DFT results

| Compound | Space group | Method | Remark | Result |
|---|---|---|---|---|
| monoclinic LiAlVO₃ | C2, #5 | DFT-r2SCAN | - | maximum local magnetic moment 2.04 μ_B; magnetisation μ_0M 0.00 T; magnetic energy difference ΔE = E_other − E_FM (lowest-energy other order) -372 meV per magnetic atom |
| cubic Lu₁₀Mn₁₂CuC₁₈ | I4̄3m, #217 | DFT-r2SCAN | the magnetic order is undecided | magnetic moment per atom 0.02 μB per atom |
| hexagonal ThIrZn | P6̄2m, #189 | DFT-r2SCAN | - | magnetic moment per atom 0.00 μB per atom |
| tetragonal VCr₂Si₆ | I4/mmm, #139 | DFT-r2SCAN | - | shear modulus G 171 GPa; elastic modulus 401 GPa |